Computed values

formula & symmetry & functional & CO adsorption energy (HSE06) [eV] \\
\hline
(100)-oriented rock salt ZrN surface & No. 225 & the study of adsorption in HSE06 (starting from r2SCAN's structures) & -0.888 \\